Relaxed structures from a DFT study of Be on Si's site next to vanadium (V, which isn't a vacancy) on Si's site in SiC (P63mc)

They can include metastable forms and reference structures, such as a clean host or a free molecule. Learned potentials proposed many of the starting structures, and made any amorphous part.

A periodic cell (BeC200Si198V, charge -1), relaxed in DD-r2SCAN (15.1% exact exchange):
400
Lattice="15.3472 0 0 -7.6736 13.291 0 0 0 20.0951" pbc="T T T"
Si 0.002 -0.001 0.004
Si 6.137 -0.001 0.003
Si 9.208 0 0
Si 12.278 0 0.001
Si -1.534 2.658 0.001
Si 1.535 2.657 0.002
Si 4.604 2.657 0.002
Si 7.673 2.658 0.001
Si 10.743 2.658 0.001
Si -3.07 5.317 0
Si 0 5.316 0.001
Si 3.069 5.316 0.001
Si 6.139 5.316 0.001
Si 9.208 5.317 0.001
Si -4.604 7.976 0.003
Si -1.536 7.975 0
Si 1.534 7.975 0
Si 4.604 7.975 0.001
Si 7.674 7.975 0.002
Si -6.138 10.633 0.005
Si -3.07 10.633 0.004
Si -0.001 10.633 0
Si 3.069 10.633 0.001
Si 6.14 10.633 0.002
Si -4.604 13.29 0.005
C 0.002 -0.001 1.885
C 6.138 -0.001 1.884
C 9.209 0 1.883
C 12.279 0 1.884
C -1.534 2.658 1.884
C 1.535 2.657 1.883
C 4.604 2.658 1.882
C 7.674 2.658 1.883
C 10.744 2.658 1.883
C -3.069 5.316 1.883
C 0 5.316 1.883
C 3.07 5.316 1.883
C 6.139 5.316 1.883
C 9.209 5.316 1.883
C -4.604 7.976 1.884
C -1.535 7.974 1.882
C 1.535 7.975 1.882
C 4.604 7.975 1.883
C 7.674 7.975 1.882
C -6.137 10.633 1.885
C -3.069 10.633 1.884
C 0 10.633 1.882
C 3.07 10.633 1.883
C 6.14 10.633 1.883
C -4.603 13.29 1.885
Si 0.002 1.77 2.517
Si 3.07 1.769 2.52
Si 6.138 1.771 2.515
Si 9.208 1.772 2.513
Si 12.279 1.771 2.514
Si -1.534 4.43 2.514
Si 1.535 4.428 2.514
Si 4.604 4.429 2.514
Si 7.674 4.43 2.513
Si 10.743 4.431 2.513
Si -3.07 7.09 2.514
Si -0.001 7.089 2.513
Si 3.07 7.088 2.513
Si 6.14 7.089 2.514
Si 9.209 7.09 2.515
Si -1.536 9.748 2.518
Si 1.535 9.747 2.513
Si 4.606 9.748 2.514
Si 7.677 9.748 2.52
Si -4.603 9.75 2.526
Si -6.135 12.403 2.528
Si -3.072 12.403 2.526
Si -0.001 12.405 2.514
Si 3.07 12.405 2.514
Si 6.142 12.404 2.517
C 0.001 1.771 4.403
C 3.071 1.77 4.4
C 6.139 1.773 4.401
C 9.209 1.772 4.402
C 12.279 1.772 4.402
C -1.534 4.429 4.402
C 1.535 4.429 4.402
C 4.605 4.43 4.402
C 7.674 4.43 4.401
C 10.743 4.43 4.402
C -3.069 7.088 4.402
C 0.001 7.087 4.401
C 3.07 7.088 4.401
C 6.139 7.088 4.402
C 9.208 7.088 4.401
C -4.602 9.748 4.409
C -1.533 9.746 4.399
C 1.537 9.747 4.401
C 4.606 9.747 4.402
C 7.676 9.747 4.4
C -6.135 12.403 4.408
C -3.069 12.402 4.409
C 0.001 12.405 4.402
C 3.071 12.405 4.402
C 6.141 12.405 4.403
Si 9.208 -0.001 5.024
Si -1.531 2.656 5.025
Si 1.54 2.653 5.029
Si 4.6 2.655 5.028
Si 7.672 2.658 5.023
Si 10.744 2.658 5.023
Si -3.069 5.318 5.024
Si 0.002 5.315 5.024
Si 3.07 5.315 5.023
Si 6.138 5.317 5.024
Si 9.208 5.318 5.023
Si -4.605 7.981 5.025
Si -1.534 7.977 5.023
Si 1.535 7.974 5.022
Si 4.606 7.975 5.023
Si 7.675 7.98 5.028
Si -0.002 10.631 5.023
Si 3.072 10.632 5.024
Si 6.146 10.631 5.029
Si -7.664 13.286 5.031
Si -1.541 13.289 5.025
Si 4.608 13.289 5.025
Si -6.131 10.636 5.072
Si -3.073 10.635 5.067
Si -4.603 13.283 5.072
C 3.074 0.006 6.916
C 6.14 0.005 6.905
C 9.21 0.002 6.908
C 12.28 0 6.908
C -1.534 2.656 6.908
C 1.532 2.658 6.91
C 4.61 2.661 6.909
C 7.675 2.659 6.906
C 10.744 2.658 6.907
C 0.001 5.313 6.907
C 3.07 5.316 6.907
C 6.14 5.316 6.908
C 9.208 5.315 6.906
C 12.277 5.314 6.908
C -1.532 7.964 6.908
C 1.535 7.974 6.907
C 4.604 7.974 6.907
C 7.674 7.968 6.909
C 10.74 7.971 6.905
C -3.049 10.621 6.921
C 0.01 10.635 6.908
C 3.073 10.634 6.907
C 6.138 10.635 6.91
C 9.206 10.626 6.916
C -7.67 13.289 6.91
Si 1.568 0.858 7.523
Si 4.574 0.864 7.521
Si 7.669 0.885 7.531
Si 10.746 0.885 7.533
Si 13.824 0.879 7.533
Si 0.006 3.539 7.532
Si 3.07 3.538 7.53
Si 6.136 3.543 7.532
Si 9.208 3.545 7.532
Si 12.28 3.542 7.533
Si -1.533 6.2 7.531
Si 1.535 6.201 7.532
Si 4.605 6.202 7.532
Si 7.673 6.206 7.532
Si 10.741 6.207 7.531
Si -3.076 8.88 7.499
Si -0.003 8.863 7.527
Si 3.071 8.862 7.532
Si 6.145 8.864 7.53
Si 9.212 8.898 7.521
Be -4.597 11.515 7.453
Si -1.555 11.515 7.499
Si 1.537 11.519 7.531
Si 4.612 11.517 7.532
Si 7.714 11.504 7.523
C 1.535 0.888 9.426
C 4.606 0.898 9.424
C 7.681 0.899 9.425
C 10.746 0.886 9.425
C 13.815 0.885 9.426
C 0 3.542 9.425
C 3.068 3.547 9.425
C 6.14 3.548 9.426
C 9.21 3.544 9.425
C 12.279 3.542 9.425
C -1.532 6.194 9.425
C 1.534 6.203 9.425
C 4.603 6.203 9.425
C 7.671 6.2 9.426
C 10.736 6.19 9.425
C -3.085 8.79 9.405
C -0.002 8.862 9.423
C 3.069 8.861 9.425
C 6.136 8.86 9.425
C 9.199 8.853 9.424
C 1.543 11.521 9.425
C 4.606 11.52 9.425
C 7.672 11.517 9.426
C -1.481 11.568 9.405
C -4.627 11.532 9.507
V -3.096 10.648 9.92
Si 3.076 0.013 10.044
Si 6.139 0.032 10.044
Si 9.21 0.003 10.043
Si 12.282 0 10.043
Si -1.533 2.655 10.043
Si 1.536 2.655 10.042
Si 4.603 2.663 10.042
Si 7.674 2.665 10.045
Si 10.744 2.658 10.044
Si 0.002 5.311 10.045
Si 3.069 5.316 10.043
Si 6.138 5.317 10.044
Si 9.203 5.312 10.045
Si 12.276 5.313 10.043
Si -1.527 7.965 10.046
Si 1.536 7.974 10.043
Si 4.604 7.975 10.043
Si 7.669 7.973 10.042
Si 10.715 7.959 10.044
Si 0.012 10.631 10.046
Si 3.075 10.633 10.045
Si 6.143 10.633 10.042
Si 9.2 10.621 10.044
Si -7.667 13.287 10.04
C -0.001 0.001 11.93
C 3.066 0.014 11.936
C 6.139 0.007 11.929
C 9.208 0.002 11.93
C 12.277 0 11.931
C -1.535 2.658 11.93
C 1.534 2.662 11.932
C 4.603 2.663 11.932
C 7.673 2.661 11.932
C 10.743 2.659 11.93
C 0 5.316 11.931
C 3.068 5.318 11.931
C 6.137 5.318 11.932
C 9.206 5.316 11.932
C 12.276 5.316 11.93
C -1.535 7.971 11.928
C 1.533 7.976 11.93
C 4.602 7.975 11.931
C 7.669 7.974 11.932
C 10.737 7.971 11.929
C -3.072 10.634 11.912
C 0.003 10.635 11.928
C 3.069 10.633 11.931
C 6.135 10.632 11.932
C 9.194 10.629 11.936
Si -4.617 9.747 12.543
Si -1.533 9.746 12.541
Si -3.076 12.416 12.543
Si 0.001 1.772 12.557
Si 3.067 1.778 12.562
Si 6.137 1.778 12.56
Si 9.207 1.774 12.558
Si 12.278 1.772 12.557
Si -1.535 4.43 12.557
Si 1.534 4.431 12.558
Si 4.603 4.432 12.559
Si 7.671 4.432 12.559
Si 10.741 4.43 12.558
Si -3.073 7.088 12.555
Si 0 7.087 12.558
Si 3.068 7.089 12.558
Si 6.137 7.089 12.559
Si 9.203 7.088 12.56
Si 1.536 9.747 12.558
Si 4.604 9.747 12.558
Si 7.667 9.746 12.562
Si -6.14 12.406 12.555
Si -0.001 12.408 12.555
Si 3.07 12.406 12.557
Si 6.14 12.405 12.557
C -0.001 1.773 14.45
C 9.207 1.773 14.449
C 12.277 1.773 14.449
C -1.536 4.431 14.449
C 10.742 4.431 14.449
C -3.071 7.089 14.446
C -0.001 7.089 14.448
C 3.068 7.089 14.449
C -4.605 9.747 14.441
C -1.536 9.748 14.439
C 1.534 9.747 14.448
C -6.14 12.406 14.448
C -3.07 12.406 14.441
C -0.001 12.406 14.446
C 3.069 12.406 14.449
C 6.138 12.405 14.45
C 3.069 1.776 14.453
C 6.138 1.774 14.45
C 1.534 4.432 14.45
C 4.603 4.432 14.451
C 7.672 4.431 14.451
C 6.137 7.089 14.451
C 9.206 7.089 14.45
C 4.602 9.747 14.45
C 7.67 9.746 14.453
Si 0 0 15.07
Si 3.068 0.001 15.067
Si 6.137 0.001 15.067
Si 9.207 0.001 15.069
Si 12.278 0 15.07
Si -1.535 2.658 15.07
Si 1.534 2.659 15.071
Si 4.603 2.66 15.072
Si 7.672 2.659 15.071
Si 10.742 2.659 15.07
Si -3.07 5.317 15.069
Si -0.001 5.317 15.07
Si 3.068 5.317 15.071
Si 6.137 5.317 15.071
Si 9.207 5.317 15.071
Si -4.606 7.976 15.067
Si -1.536 7.976 15.066
Si 1.534 7.975 15.07
Si 4.603 7.975 15.071
Si 7.671 7.975 15.072
Si -6.14 10.633 15.067
Si -3.071 10.634 15.062
Si -0.002 10.634 15.066
Si 3.069 10.634 15.07
Si 6.137 10.633 15.072
C -3.07 10.633 16.949
C 0 0 16.954
C 3.069 0 16.952
C 6.138 0 16.952
C 9.207 0 16.953
C 12.277 0 16.954
C -1.535 2.659 16.954
C 1.534 2.659 16.956
C 4.604 2.659 16.956
C 7.673 2.659 16.955
C 10.742 2.659 16.954
C -3.07 5.317 16.953
C -0.001 5.317 16.954
C 3.069 5.317 16.955
C 6.138 5.317 16.955
C 9.208 5.317 16.955
C -4.605 7.976 16.952
C -1.536 7.976 16.951
C 1.534 7.975 16.954
C 4.603 7.975 16.955
C 7.673 7.975 16.956
C -6.139 10.633 16.952
C -0.002 10.633 16.951
C 3.069 10.633 16.954
C 6.138 10.633 16.956
Si 1.535 0.886 17.584
Si 4.603 0.886 17.584
Si 7.672 0.886 17.583
Si 10.743 0.886 17.584
Si 13.813 0.886 17.584
Si -0.001 3.545 17.584
Si 3.069 3.545 17.585
Si 6.138 3.545 17.585
Si 9.208 3.545 17.584
Si 12.277 3.545 17.584
Si -1.536 6.204 17.582
Si 1.534 6.203 17.584
Si 4.603 6.203 17.584
Si 7.673 6.203 17.585
Si 10.742 6.204 17.583
Si -3.07 8.862 17.582
Si -0.001 8.861 17.582
Si 3.069 8.861 17.584
Si 6.138 8.861 17.585
Si 9.208 8.862 17.584
Si -4.604 11.519 17.583
Si -1.537 11.519 17.582
Si 1.533 11.519 17.582
Si 4.604 11.519 17.584
Si 7.674 11.519 17.584
C 1.535 0.886 19.473
C 4.604 0.886 19.473
C 7.673 0.886 19.473
C 10.743 0.886 19.473
C 13.813 0.886 19.474
C 0 3.544 19.473
C 3.069 3.544 19.473
C 6.139 3.544 19.473
C 9.208 3.544 19.473
C 12.278 3.544 19.473
C -1.535 6.203 19.472
C 1.534 6.203 19.473
C 4.604 6.203 19.473
C 7.673 6.203 19.473
C 10.743 6.203 19.473
C -3.07 8.862 19.471
C 0 8.861 19.471
C 3.069 8.861 19.473
C 6.139 8.861 19.473
C 9.208 8.861 19.473
C -4.604 11.519 19.472
C -1.536 11.519 19.471
C 1.534 11.519 19.472
C 4.604 11.519 19.473
C 7.674 11.519 19.473

A periodic cell (BeC200Si198V, charge -2, net moment 1 μB), relaxed in DD-r2SCAN (15.1% exact exchange):
400
Lattice="15.3472 0 0 -7.6736 13.291 0 0 0 20.0951" pbc="T T T"
Si 0.002 -0.001 0.005
Si 9.208 0 0.001
Si 12.278 0 0.002
Si -1.534 2.658 0.002
Si 1.535 2.657 0.003
Si 4.604 2.657 0.002
Si 7.674 2.658 0.001
Si 10.743 2.658 0.001
Si -3.069 5.317 0.001
Si -0.001 5.316 0
Si 3.069 5.316 0.001
Si 6.139 5.316 0.001
Si 9.209 5.317 0.001
Si -4.604 7.977 0.005
Si -1.536 7.976 0.002
Si 1.534 7.975 -0.001
Si 4.605 7.975 0.001
Si 7.674 7.975 0.002
Si -6.137 10.633 0.007
Si -3.07 10.633 0.006
Si -0.002 10.633 0.002
Si 3.069 10.634 0
Si 6.14 10.634 0.003
Si -4.604 13.289 0.007
Si -1.537 13.29 0.005
C 0.002 -0.001 1.886
C 9.209 -0.001 1.883
C 12.279 -0.001 1.884
C -1.534 2.657 1.884
C 1.535 2.657 1.882
C 4.605 2.658 1.881
C 7.674 2.658 1.882
C 10.744 2.658 1.883
C -3.069 5.316 1.883
C 0.001 5.315 1.882
C 3.07 5.316 1.882
C 6.139 5.316 1.882
C 9.209 5.316 1.882
C -4.603 7.977 1.886
C -1.534 7.975 1.883
C 1.536 7.974 1.88
C 4.605 7.974 1.882
C 7.674 7.975 1.881
C -6.136 10.633 1.887
C -3.069 10.633 1.886
C 0 10.632 1.883
C 3.071 10.633 1.882
C 6.14 10.633 1.882
C -4.603 13.289 1.887
C -1.536 13.289 1.886
Si 0.003 1.77 2.518
Si 3.071 1.768 2.522
Si 6.138 1.771 2.516
Si 9.209 1.771 2.514
Si 12.279 1.771 2.515
Si -1.534 4.43 2.515
Si 1.536 4.428 2.515
Si 4.605 4.428 2.515
Si 7.674 4.43 2.514
Si 10.744 4.431 2.514
Si -3.069 7.09 2.516
Si 0.001 7.088 2.513
Si 3.071 7.088 2.513
Si 6.141 7.089 2.515
Si 9.209 7.09 2.516
Si -1.537 9.748 2.524
Si 1.535 9.746 2.513
Si 4.607 9.747 2.515
Si 7.677 9.748 2.522
Si -4.601 9.751 2.533
Si -6.135 12.403 2.531
Si -3.072 12.401 2.533
Si -0.001 12.404 2.516
Si 3.07 12.404 2.515
Si 6.143 12.404 2.518
C 0.002 1.771 4.404
C 3.072 1.77 4.399
C 6.14 1.774 4.399
C 9.21 1.772 4.402
C 12.279 1.771 4.403
C -1.533 4.429 4.402
C 1.537 4.429 4.401
C 4.606 4.43 4.401
C 7.675 4.43 4.401
C 10.744 4.43 4.402
C -3.068 7.087 4.401
C 0.005 7.085 4.397
C 3.072 7.087 4.4
C 6.14 7.087 4.401
C 9.208 7.087 4.399
C -4.6 9.749 4.415
C -1.534 9.747 4.404
C 1.54 9.744 4.397
C 4.607 9.746 4.401
C 7.676 9.746 4.399
C -6.135 12.403 4.409
C -3.069 12.4 4.415
C 0.002 12.404 4.401
C 3.071 12.404 4.402
C 6.141 12.404 4.404
Si -1.53 2.656 5.027
Si 1.542 2.652 5.03
Si 4.601 2.653 5.03
Si 7.672 2.657 5.025
Si 10.744 2.658 5.025
Si -3.068 5.319 5.026
Si 0.004 5.315 5.024
Si 3.071 5.314 5.024
Si 6.139 5.316 5.025
Si 9.208 5.319 5.025
Si -4.606 7.98 5.028
Si -1.53 7.976 5.025
Si 1.537 7.973 5.023
Si 4.607 7.974 5.024
Si 7.676 7.98 5.03
Si 0.001 10.629 5.025
Si 3.073 10.63 5.024
Si 6.148 10.63 5.03
Si -7.663 13.285 5.035
Si -1.54 13.289 5.028
Si 1.534 13.288 5.026
Si 4.609 13.288 5.027
Si -6.131 10.636 5.078
Si -3.074 10.635 5.094
Si -4.603 13.282 5.078
C 3.072 0.011 6.913
C 6.143 0.008 6.898
C 9.211 0 6.908
C 12.28 0 6.909
C -1.533 2.656 6.909
C 1.533 2.659 6.91
C 4.611 2.66 6.91
C 7.676 2.659 6.906
C 10.744 2.657 6.907
C -3.068 5.314 6.908
C 0.004 5.311 6.906
C 3.072 5.315 6.907
C 6.141 5.315 6.908
C 9.208 5.314 6.906
C -1.522 7.957 6.898
C 1.539 7.972 6.905
C 4.606 7.973 6.907
C 7.675 7.968 6.91
C 10.738 7.968 6.898
C 0.021 10.631 6.898
C 3.076 10.632 6.906
C 6.137 10.634 6.91
C 9.2 10.625 6.913
C -7.67 13.289 6.912
C -3.041 10.617 6.951
Si 1.569 0.86 7.528
Si 4.575 0.859 7.525
Si 7.667 0.884 7.534
Si 10.745 0.884 7.535
Si 13.825 0.879 7.535
Si 0.007 3.539 7.534
Si 3.071 3.536 7.531
Si 6.136 3.541 7.533
Si 9.208 3.545 7.534
Si 12.281 3.543 7.535
Si -1.529 6.2 7.534
Si 1.537 6.2 7.533
Si 4.606 6.201 7.533
Si 7.675 6.206 7.533
Si 10.741 6.209 7.534
Si -3.069 8.86 7.516
Si -0.002 8.862 7.528
Si 3.072 8.86 7.533
Si 6.147 8.863 7.531
Si 9.217 8.9 7.525
Be -4.61 11.522 7.508
Si -1.534 11.518 7.516
Si 1.54 11.515 7.534
Si 4.613 11.515 7.534
Si 7.714 11.502 7.528
C 1.526 0.903 9.428
C 4.607 0.891 9.426
C 7.684 0.904 9.425
C 10.746 0.887 9.426
C 13.812 0.886 9.427
C 0 3.544 9.426
C 3.07 3.547 9.426
C 6.14 3.547 9.427
C 9.209 3.544 9.425
C 12.279 3.541 9.426
C -1.523 6.184 9.425
C 1.537 6.202 9.425
C 4.604 6.202 9.426
C 7.672 6.2 9.427
C 10.732 6.184 9.425
C -3.071 8.74 9.38
C 0 8.861 9.422
C 3.071 8.86 9.425
C 6.137 8.859 9.426
C 9.205 8.856 9.426
C 1.557 11.518 9.425
C 4.605 11.519 9.426
C 7.655 11.518 9.428
C -1.431 11.581 9.38
C -4.701 11.575 9.467
V -3.134 10.67 9.839
Si 3.061 0.008 10.043
Si 6.145 0.009 10.037
Si 9.209 0.001 10.04
Si 12.281 -0.001 10.043
Si -1.533 2.656 10.043
Si 1.534 2.657 10.043
Si 4.604 2.654 10.041
Si 7.676 2.663 10.044
Si 10.744 2.658 10.043
Si -3.07 5.316 10.04
Si 0.003 5.31 10.044
Si 3.07 5.315 10.043
Si 6.139 5.316 10.044
Si 9.205 5.312 10.044
Si -1.538 7.963 10.039
Si 1.532 7.976 10.041
Si 4.606 7.975 10.043
Si 7.678 7.977 10.041
Si 10.738 7.964 10.037
Si 0.008 10.642 10.039
Si 3.076 10.633 10.044
Si 6.139 10.634 10.043
Si 9.197 10.636 10.043
Si -7.668 13.288 10.038
C -0.002 0.001 11.931
C 3.064 0.017 11.941
C 6.139 0.005 11.928
C 9.208 0.001 11.929
C 12.277 0 11.931
C -1.535 2.659 11.931
C 1.533 2.664 11.934
C 4.603 2.662 11.932
C 7.673 2.661 11.932
C 10.742 2.659 11.931
C -3.071 5.317 11.929
C 0 5.318 11.932
C 3.068 5.318 11.931
C 6.137 5.317 11.932
C 9.205 5.316 11.932
C -1.536 7.974 11.928
C 1.533 7.976 11.93
C 4.602 7.975 11.931
C 7.67 7.974 11.932
C 10.739 7.972 11.928
C -3.085 10.642 11.935
C 0 10.634 11.928
C 3.068 10.632 11.932
C 6.133 10.631 11.934
C 9.191 10.629 11.941
Si -4.601 9.757 12.539
Si -1.559 9.761 12.529
Si -3.076 12.397 12.539
Si 0.001 1.771 12.555
Si 3.067 1.774 12.561
Si 6.136 1.771 12.555
Si 9.206 1.772 12.555
Si 12.278 1.772 12.556
Si -1.536 4.432 12.555
Si 1.533 4.432 12.558
Si 4.603 4.43 12.557
Si 7.672 4.431 12.558
Si 10.742 4.432 12.555
Si -3.073 7.094 12.551
Si -0.005 7.093 12.555
Si 3.067 7.09 12.556
Si 6.138 7.09 12.557
Si 9.208 7.092 12.555
Si 1.528 9.749 12.555
Si 4.602 9.748 12.558
Si 7.671 9.748 12.561
Si -6.137 12.404 12.553
Si -0.006 12.405 12.551
Si 3.067 12.405 12.555
Si 6.14 12.404 12.555
C 6.137 1.775 14.45
C 9.207 1.773 14.449
C 12.277 1.773 14.449
C -1.536 4.431 14.449
C 10.742 4.431 14.449
C -3.072 7.09 14.447
C -0.002 7.09 14.449
C 3.067 7.09 14.45
C 9.205 7.089 14.45
C -4.612 9.745 14.448
C -1.537 9.748 14.44
C 1.533 9.748 14.449
C -3.072 12.412 14.448
C -0.002 12.407 14.447
C 3.068 12.406 14.449
C -0.001 1.773 14.45
C 3.067 1.779 14.455
C 1.533 4.433 14.451
C 4.603 4.432 14.451
C 7.672 4.431 14.451
C 6.136 7.089 14.451
C 4.601 9.747 14.451
C 7.667 9.745 14.455
C -6.141 12.406 14.451
C 6.137 12.405 14.45
Si 0.001 0 15.068
Si 3.07 0.002 15.067
Si 6.133 0 15.066
Si 9.205 0 15.067
Si 12.277 0 15.068
Si -1.535 2.659 15.068
Si 1.534 2.66 15.07
Si 4.603 2.66 15.07
Si 7.671 2.658 15.068
Si 10.742 2.659 15.068
Si -3.071 5.32 15.067
Si -0.002 5.319 15.068
Si 3.068 5.318 15.069
Si 6.137 5.317 15.069
Si 9.207 5.318 15.068
Si -4.607 7.979 15.066
Si -1.538 7.981 15.062
Si 1.532 7.976 15.067
Si 4.602 7.975 15.069
Si 7.672 7.975 15.07
Si -3.074 10.636 15.056
Si -0.007 10.633 15.062
Si 3.066 10.633 15.068
Si 6.137 10.633 15.07
Si 9.207 10.632 15.067
C -0.001 0.001 16.956
C 3.068 0.001 16.955
C 6.138 0.001 16.954
C 9.207 0.001 16.954
C 12.277 0.001 16.954
C -1.536 2.659 16.954
C 1.533 2.659 16.956
C 4.604 2.659 16.956
C 7.673 2.659 16.955
C 10.742 2.659 16.954
C -3.071 5.317 16.954
C -0.002 5.317 16.954
C 3.069 5.317 16.955
C 6.138 5.317 16.955
C 9.208 5.317 16.955
C -4.605 7.975 16.954
C -1.537 7.976 16.952
C 1.533 7.975 16.954
C 4.603 7.975 16.955
C 7.673 7.975 16.956
C -6.141 10.634 16.955
C -3.071 10.634 16.95
C -0.002 10.634 16.952
C 3.068 10.634 16.954
C 6.137 10.634 16.956
Si 1.535 0.886 17.585
Si 4.603 0.885 17.584
Si 7.671 0.886 17.583
Si 10.742 0.886 17.583
Si 13.812 0.886 17.584
Si -0.001 3.545 17.584
Si 3.069 3.544 17.584
Si 6.138 3.544 17.584
Si 9.208 3.545 17.583
Si 12.277 3.545 17.583
Si -1.536 6.205 17.582
Si 1.533 6.203 17.582
Si 4.603 6.203 17.583
Si 7.673 6.203 17.584
Si 10.742 6.205 17.583
Si -3.071 8.864 17.581
Si -0.003 8.862 17.581
Si 3.068 8.861 17.582
Si 6.138 8.862 17.584
Si 9.208 8.862 17.584
Si -4.605 11.519 17.583
Si -1.538 11.519 17.581
Si 1.532 11.519 17.582
Si 4.603 11.52 17.584
Si 7.674 11.519 17.585
C 1.535 0.886 19.475
C 4.604 0.886 19.474
C 7.673 0.886 19.474
C 10.743 0.886 19.473
C 13.813 0.886 19.474
C 0 3.544 19.473
C 3.069 3.544 19.473
C 6.139 3.544 19.473
C 9.209 3.544 19.473
C 12.278 3.544 19.473
C -1.535 6.203 19.472
C 1.535 6.202 19.472
C 4.604 6.203 19.473
C 7.674 6.202 19.473
C 10.743 6.203 19.474
C -3.07 8.862 19.473
C 0 8.861 19.472
C 3.069 8.861 19.472
C 6.139 8.861 19.473
C 9.208 8.861 19.474
C -4.604 11.519 19.474
C -1.536 11.519 19.473
C 1.534 11.519 19.472
C 4.604 11.519 19.473
C 7.674 11.519 19.475
